First-principles data

At the r²SCAN+rVV10 level, the (100) Be2SSe4Zn3 surface [I-4m2, No. 119] (3.8 Å thin film) shows a specific surface energy of 0.46 J/m2. According to HSE06, Mg2O3Zn [P4/mmm, No. 123] has a computed maximum bandgap in the neighbourhood of the Fermi energy of 4.098 eV and a computed HOMO-LUMO energy gap ΔE_HL of 4.098 eV. According to r2SCAN, the (100) Ir4Pt5 surface [I4/mmm, No. 139] (8.2 Å thin film) has a specific surface energy of 2.31 J/m2. At the HSE06 level, substitutional P on the Se site (PSe) (next to 4 Cd) in Cd3Hg3S4Se2 [P3m1, No. 156] (1 of 6 replaced) shows a computed maximum bandgap in the neighbourhood of the Fermi energy of 0.461 eV and a computed HOMO-LUMO energy gap ΔE_HL of 0.000 eV. At the PBEsol level, the (100) PtSi2Zr2 surface [Immm, No. 71] (3.8 Å thin film) (remark: doubtful) shows a N(E) within ~0.2 eV of E_F of 0.980 states/eV per atom. According to PBEsol, AlCTaZr [P63mc, No. 186] has a ΔH_f of -0.67 eV/atom. At the DD-r²SCANH level, a neutral O vacancy in ThOHCl [R-3m] (32-atom cell) shows a computed maximum bandgap in the neighbourhood of the Fermi energy of 3.520 eV and a computed HOMO-LUMO energy gap ΔE_HL of 2.188 eV. According to HSE12s, the (11-20) ordered Cd0.6Zn0.4S0.4Te0.6 surface [R3m, No. 160] (6.4 Å thin film) has an ionisation energy of 6.02 eV. At the HSE06+D3 level, a two-dimensional crystal of H6Li2O6Pt [P-3, No. 147] (1L) shows an EA of 0.94 eV. According to PBEsol, YMnVSi2 [I-4m2] (remark: doubtful) has a net spin moment of 0.16 μB per atom. According to HSE06, substitutional C on the O site (CO) (site 1 of 2) in Mg2O4Si [P-3m1, No. 164] (1 of 24 replaced) has a computed maximum bandgap in the neighbourhood of the Fermi energy of 3.763 eV, a computed HOMO-LUMO energy gap ΔE_HL of 3.763 eV, a net spin magnetisation per cell of 2 Bohr magnetons and a maximum local spin moment of 0.814 Bohr magnetons. As measured, undoped Mg2O4Si (forsterite, Pnma) has a band gap of 8.4 eV (single crystal). At the MACE-MPA-0 (machine-learned potential) level, the (110) Nb3Ti surface [Fm-3m, No. 225] (4.6 Å thin film) shows a specific surface energy of 1.89 J/m2.